Formula & Space group & Case & Method & Result & measured \\
\hline
HfO$_8$Ti$_2$Zr & No. 25 & - & DFT-PBEsol & calculated smallest direct gap 2.278 eV & - \\
B$_2$Ni$_{13}$Y$_3$ & No. 191 & +1% equibiaxial strain in (0001) & DFT-PBE & net magnetic moment 0.1 μB per atom & unstrained B2Ni13Y3 (phase not stated): saturation moment per atom = 0.0139 μB (5 K, in 5 T, weak ferromagnetism) \\
Ge$_3$Si$_5$ & No. 215 & - & SevenNet-0 (machine-learned potential) & bulk modulus 78 GPa & - \\
BeCd$_5$Se$_6$ & No. 164 & - & PET-OMAD-S (machine-learned potential) & volume 21 Å³ per atom & - \\
NbS$_2$ & - & ultrathin sheet, at the lattice parameters of VS$_2$ & DFT (r2SCAN) & density of states within about 0.2 eV of the Fermi level 0.779 states/eV per atom & - \\
Gd4CuSn8 & Pmm2 & - & PBE+U & largest spin moment on one atom 6.940 μB & - \\
ZnCdGaAl3O8 & R3m & +1.5% biaxial strain in the (0001) plane & MACE-MPA-0 (machine-learned potential) & lowest optical phonon at the zone centre (negative if imaginary) 141.3 cm⁻¹ & - \\
BNO$_2$ & - & ultrathin sheet, uniaxially strained in-plane by -0.5%, normal to a shortest lattice vector & rev-vdW-DF2 & energy relative to the unstrained cell 0.181 meV/atom; uniaxial stress, positive in tension -0.699 N/m & - \\